SnGa₃Ir₄Y₂ [#115], 193Ir Mössbauer effect by DFT (r2SCAN) => average Mössbauer isomer shift (IS) referenced to iridium metal 0.37 mm/s
Ir₂MnZr₃ [#65], 193Ir Mössbauer effect by DFT (r2SCAN) => average Mössbauer isomer shift (IS) referenced to iridium metal 1.71 mm/s
Sn₃GaIr₂Sr₂ [#8], 193Ir Mössbauer effect by DFT (r2SCAN) => average Mössbauer isomer shift (IS) referenced to iridium metal 0.07 mm/s
Ir₃NiBa₂O₁₂ [#12], 193Ir Mössbauer effect by DFT (r2SCAN) => average Mössbauer isomer shift (IS) referenced to iridium metal 0.42 mm/s
AuIr₄Nb₅ [#123], 193Ir Mössbauer effect by DFT (r2SCAN) => average Mössbauer isomer shift (IS) referenced to iridium metal 1.11 mm/s
AlGa₃Ir₄La₂ [#115], 193Ir Mössbauer effect by DFT (r2SCAN) => average Mössbauer isomer shift (IS) referenced to iridium metal 0.63 mm/s
CuIr₃La₆ [#11], 193Ir Mössbauer effect by DFT (r2SCAN) => average Mössbauer isomer shift (IS) referenced to iridium metal 3.55 mm/s
Ta2CoIrGe2 [Pm], 193Ir Mössbauer spectrum by DFT (r2SCAN) => average Mössbauer isomer shift (IS) referenced to iridium metal 1.45 mm/s
Ir₆ZrSc [#123], 193Ir Mössbauer effect by DFT (r2SCAN) => average Mössbauer isomer shift (IS) referenced to iridium metal 0.64 mm/s
Ir₄MnLa₂Si₃ [#115], 193Ir Mössbauer effect by DFT (r2SCAN) => average Mössbauer isomer shift (IS) referenced to iridium metal 0.73 mm/s
ZnIr₉Ti₂ [#123], 193Ir Mössbauer effect by DFT (r2SCAN) => average Mössbauer isomer shift (IS) referenced to iridium metal 0.51 mm/s
Ir₂Mg₅ [#194], 193Ir Mössbauer effect by DFT (r2SCAN) => average Mössbauer isomer shift (IS) referenced to iridium metal 0.75 mm/s
Ir₅Mg₃Si₂ [#127], 193Ir Mössbauer effect by DFT (r2SCAN) => average Mössbauer isomer shift (IS) referenced to iridium metal -0.45 mm/s
Sn₄Ir₂Ba [#62], 193Ir Mössbauer effect by DFT (r2SCAN) => average Mössbauer isomer shift (IS) referenced to iridium metal -0.36 mm/s
Ir₅Sc₂B₂P [#127], 193Ir Mössbauer effect by DFT (r2SCAN) => average Mössbauer isomer shift (IS) referenced to iridium metal -0.16 mm/s
YZrIr2Ga4 [Amm2], 193Ir Mössbauer spectrum by DFT (r2SCAN) => average Mössbauer isomer shift (IS) referenced to iridium metal 0.40 mm/s
AlIrHf [#189], 193Ir Mössbauer effect by DFT (r2SCAN) => average Mössbauer isomer shift (IS) referenced to iridium metal 1.70 mm/s
Ir₃AcBa₄O₁₂ [#12], 193Ir Mössbauer effect by DFT (r2SCAN) => average Mössbauer isomer shift (IS) referenced to iridium metal -0.53 mm/s
Ir₆WV₃ [#11], 193Ir Mössbauer effect by DFT (r2SCAN) => average Mössbauer isomer shift (IS) referenced to iridium metal 0.95 mm/s
Ir5Al [Cmmm], 193Ir Mössbauer spectrum by DFT (r2SCAN) => average Mössbauer isomer shift (IS) referenced to iridium metal 0.06 mm/s
Ir₃Rh₃Ti₂ [#47], 193Ir Mössbauer effect by DFT (r2SCAN) => average Mössbauer isomer shift (IS) referenced to iridium metal 1.02 mm/s
Be₂Ir₂CoFeSi₂ [#115], 193Ir Mössbauer effect by DFT (r2SCAN) => average Mössbauer isomer shift (IS) referenced to iridium metal 0.39 mm/s
Ir₆CoB₃ [#11], 193Ir Mössbauer effect by DFT (r2SCAN) => average Mössbauer isomer shift (IS) referenced to iridium metal -0.08 mm/s
TaIrS4 [Pmn21], 193Ir Mössbauer spectrum by r2SCAN+rVV10 => average Mössbauer isomer shift (IS) referenced to iridium metal -0.35 mm/s